Simulation summary

PbSn3Co4Nb4 (No. 215) / GGA-PBEsol (remark: doubtful) / effective mass of electrons 1.38 m_0
SnGeSSe (No. 26), two-dimensional structure, 3 ML / rev-vdW-DF2 / effective mass of electrons 0.48 m_0
alpha-Li3N / optB88-vdW / effective mass of electrons 0.33 m_0
ordered BiBr1.5I1.5 (No. 8), two-dimensional structure, 2 ML / DFT-LDA / effective mass of electrons 0.39 m_0
β-GaSe (No. 194), two-dimensional structure, 3 ML / PBE+D3(BJ) / effective mass of electrons 0.13 m_0
Sb3GaSeS3Te2 (Cm), sheet, 1 layer / r2SCAN+D3(BJ) / effective mass of electrons 0.37 m_0
Cs2HF (No. 166) / GGA-PBEsol / effective mass of electrons 0.54 m_0
ordered Cs0.25Rb0.75Au (No. 229) / r²SCAN / effective mass of electrons 0.26 m_0
ordered Sc0.5Al0.5N (No. 8) / optB86b-vdW / effective mass of electrons 0.36 m_0
BiSbI6 (No. 146) / PBE+D3(BJ) / effective mass of electrons 0.50 m_0
LiNa3H8O4Cl4 (No. 12) / GGA-PBE / effective mass of electrons 0.46 m_0
WMoSn2O10 (No. 6) / GGA-PBEsol / effective mass of electrons 1.61 m_0